First-principles data

CdGa4Sb4Te in R3m; DFT (PBEsol); formation enthalpy -0.15 eV/atom
Nb2SiSb3 in P-4m2; SevenNet-l3i5 (machine-learned potential); formation enthalpy -0.30 eV/atom
trigonal PbCdSSe in P3m1; DFT (r2SCAN); formation enthalpy -0.62 eV/atom
hexagonal Ru3Ir in P63/mmc; OFR2; formation enthalpy -0.06 eV/atom
monoclinic YInSc4N6 in C2/m; rev-vdW-DF2 (remark: doubtful: it includes the strain energy of another functional's geometry); formation enthalpy -1.68 eV/atom
monoclinic GdGeO in C2/m; DFT (PBEsol); formation enthalpy -2.25 eV/atom
trigonal YLaLiC3O9F in P3m1; DFT (r2SCAN); formation enthalpy -2.55 eV/atom
monoclinic Ga3AlGeSb2Te in Cm; hybrid DFT (HSE06); formation enthalpy -0.25 eV/atom
orthorhombic In2B3P5 in Imm2; hybrid DFT (HSE06) (remark: doubtful: it includes the strain energy of another functional's geometry); formation enthalpy -0.11 eV/atom
rhombohedral ordered In0.4Al0.6P0.8Sb0.2 in R3m; r2SCAN+D3(BJ); formation enthalpy -0.43 eV/atom
tetragonal Be4CsP3 in P4/mmm; MACE-MPA-0 (machine-learned potential); formation enthalpy -0.35 eV/atom
tetragonal ordered LiMg0.5Zn0.5As in P-4m2, superlattice with a 2 + 2 repeat; DFT (LDA) (remark: doubtful: it includes the strain energy of another functional's geometry); formation enthalpy -0.62 eV/atom
Sc2CoNi5B4 in Cmmm; DFT (r2SCAN); formation enthalpy -0.52 eV/atom
monoclinic ordered Mg0.25Cd0.5Zn0.25S0.25Se0.75 in Pm; DFT (PBEsol); formation enthalpy -0.75 eV/atom
InGa4As3NSb in Cm; PET-OMAD-S (machine-learned potential); formation enthalpy -0.18 eV/atom
trigonal VZr2C2N in P-3m1; OFR2; formation enthalpy -1.19 eV/atom
trigonal TaSiGe in P3212; DFT (PBEsol); formation enthalpy -0.43 eV/atom
orthorhombic ordered Cd0.25Zn0.5Hg0.25S0.25Te0.75 in Amm2; DFT (r2SCAN); formation enthalpy -0.50 eV/atom
Si2N2O in Cmc21; DFT (PBEsol); formation enthalpy -1.73 eV/atom; vs experiment: formation enthalpy = -887.5 kJ/mol (sinoite, 298.15 K)
tetragonal Fe4Mo in I4/m; DFT (LDA) (remark: doubtful: it includes the strain energy of another functional's geometry); formation enthalpy 0.09 eV/atom
tetragonal MgSc2CSn in P4/mmm; SCAN (remark: doubtful: it includes the strain energy of another functional's geometry); formation enthalpy -0.71 eV/atom
monoclinic SrCO3 (strontium carbonate) in C2/m; vdW-DF-cx (remark: doubtful: it includes the strain energy of another functional's geometry); formation enthalpy -2.37 eV/atom; vs experiment: SrCO3 (Pnma): formation enthalpy = -1220.1 kJ/mol (298 K)
Rb2TeBr3Cl3 in Cm; r2SCAN+D3(BJ)-ATM (remark: doubtful: it includes the strain energy of another functional's geometry); formation enthalpy -1.45 eV/atom
tetragonal Nb2TaP3 in I41md; revTPSS (remark: doubtful: it includes the strain energy of another functional's geometry); formation enthalpy -1.02 eV/atom
Al7P2As4Sb in R3m; hybrid DFT (HSE06); formation enthalpy -0.58 eV/atom
orthorhombic In2AlAs2Bi in Imm2; hybrid DFT (HSE06) (remark: doubtful: it includes the strain energy of another functional's geometry); formation enthalpy -0.25 eV/atom
InB4NSb4 in R3m; PET-MAD-S 1.6 (machine-learned potential); formation enthalpy 0.19 eV/atom
rhombohedral TlLiO in R-3m; r2SCAN+D3(BJ); formation enthalpy -1.39 eV/atom
tetragonal Ag2RuZr in P4/mmm; r2SCAN+SOC; formation enthalpy -0.12 eV/atom
V2NiPt2Pd in Pmm2; DFT (LDA) (remark: doubtful: it includes the strain energy of another functional's geometry); formation enthalpy -0.43 eV/atom
tetragonal Nb4TiTaSi4 in P4/m; r2SCAN+D3(BJ); formation enthalpy -0.80 eV/atom
tetragonal AuCs3Cl2 in I4/mmm; DFT (PBEsol); formation enthalpy -1.38 eV/atom